* PbLi2O3 (C2/c, no. 15): r²SCAN mean Bader basin volume (Li) 3.2 Å³, mean Bader basin volume (Pb) 13.3 Å³, mean Bader basin volume (O) 14.8 Å³
* Pd5Rh2La4 (P2/m, no. 10): r²SCAN field gradient Vzz (Rh) 11.1 ×10²¹ V/m², field gradient's asymmetry (Rh) 0.53
* Li3BN2 (P2_1/c, no. 14): r²SCAN nearest neighbours (B–N) 1.33 Å, nearest neighbours (Li–N) 1.97 Å
* RbS3 (P-1, no. 2): r2SCAN+rVV10 energy above hull 38 meV/atom, cohesive energy 3.12 eV/atom, density 2.51 g/cm³
* Rb2K3InPb8 (R-3m): r²SCAN electron mass (in the ab plane) 0.17 m_e, electron mass (along c) 1.5 m_e
* Pt6Pd2Ca2P (Amm2, no. 38): r²SCAN states at the Fermi level per eV per atom of its element (Ca 3d) 0.095, states at the Fermi level per eV per atom of its element (Pd 4d) 0.31, states at the Fermi level per eV per atom of its element (Pt 5d) 0.42, states at the Fermi level per eV per atom of its element (P 3p) 0.25
* RbCd2F6 (P-31m): r²SCAN states at the Fermi level 0.50 per eV per atom
* LaCrS3 (Pnma): r²SCAN electron mass (along b) 0.40 m_e, electron mass (along a) 0.66 m_e, electron mass (along c) 0.93 m_e